DFT results

PBEsol on r2SCAN+rVV10 geometries predicts that a shorted capacitor of polar (Pca21) Hf0.5Zr0.5O2 (001) between W(110) electrodes (8 cation planes thick, ordered alloy, bcc W strained to fit the film, abrupt single-domain model, polarization counted from cubic fluorite, polarized from bottom to top, with one added O atom between cation planes 6 and 7 from the bottom, one per 79 Å², neutral cell) (remark: not checked against measurements; the added atom left the layer that it was put in) has an E_f of the added O vs. O₂ at 0 K (uncorrected) of -2.37 eV.